Calculated properties

1. Ag at the (210)[001] Σ5 STGB of bcc Mo, sitting substitutionally on Mo positions, solute excess counted as 1.13 solute atoms per nm²: r2SCAN shortest Ag-Mo distance 2.87 Å, Bader charge of the Ag solute -0.51 e, expansion normal to the boundary, relative to the clean one 0.02 Å